First-principles data

We ran LDA on ZnInAl (P4/nmm) (remark: doubtful) and found that its density of states within about 0.4 eV of the Fermi level is 0.337 states/eV per atom.
We ran BEEF-vdW on CoAg7 (Fmmm) and found that its density of states within about 0.4 eV of the Fermi level is 0.456 states/eV per atom and its largest spin moment on one atom is 1.886 μB.
We ran mBEEF on PdNiAuIn (P-1) (remark: doubtful: the average over energy may be far from the value at the Fermi level itself, and can even change the other way) and found that its density of states within about 0.4 eV of the Fermi level is 0.443 states/eV per atom.
When ordered ZrNbAl0.75Ga0.25 (Amm2) is calculated with HSE06, the density of states within about 0.4 eV of the Fermi level is 0.659 states/eV per atom.
When A15 Mo3Pt (Pm-3n) is calculated with LDA, the density of states within about 0.4 eV of the Fermi level is 0.977 states/eV per atom.
We ran HSEsol on ZrScSb (P4/nmm) and found that its density of states within about 0.4 eV of the Fermi level is 0.652 states/eV per atom and its energy of mixing from Sc2Sb and Zr2Sb in the P4/nmm structure is 63.96 meV/atom.
When Eu2NiPdZn2Al4 (Amm2) is calculated with HSE06, the density of states within about 0.4 eV of the Fermi level is 0.497 states/eV per atom, the spin polarisation near the Fermi level is 2.30 %, the highest zone-centre vibration of the computed cell is 311.7 cm⁻¹, the largest spin moment on one atom is 6.957 μB and the energy of mixing from EuNiZnAl2 and EuPdZnAl2 in the I4mm structure is -1.626 meV/atom.
We ran r²SCAN on ordered ZrTaSi0.5Ge0.5 (Imma) and found that its density of states within about 0.4 eV of the Fermi level is 0.386 states/eV per atom.